DFT results

## gas-phase dissociative ionization e⁻ + ZrCp(OH)3 → Zr(OH)3⁺ + Cp + 2 e⁻
r²SCAN-D4//ωB97X-D3(BJ) results
remark: not checked against measurements
thermodynamic energy threshold E_thr at 0 K: 10.12 eV

## ion-pair production of [NH₂]⁺ and [NH₂]⁻ from N₂H₄ by electron impact in the gas phase, parent molecule: hydrazine
r²SCAN-D4//ωB97X-D3(BJ) results
remark: not checked against measurements
thermodynamic energy threshold E_thr at 0 K: 12.99 eV

## appearance of Cl⁺ from gaseous GeClI₃ under electron impact (co-products: GeI₃ + 2 e⁻)
r²SCAN-D4//ωB97X-D3(BJ) results
remark: not checked against measurements
thermodynamic energy threshold E_thr at 0 K: 16.41 eV

## the gas-phase ion-pair formation e⁻ + PtBr3 → PtBr2⁺ + Br⁻ + e⁻
CCSD(T)//ωB97X-D3(BJ) results
remark: not checked against measurements; a ground state's spin is unsure
thermodynamic energy threshold E_thr at 0 K: 8.31 eV